Simulation summary

PBE0-D3(BJ)//ωB97X-D3(BJ) gives the gas-phase dissociative ionization e⁻ + TeHEt → TeEt + H⁺ + 2 e⁻ (remark: not checked against measurements) a 0 K thermochemical threshold energy of 16.28 eV.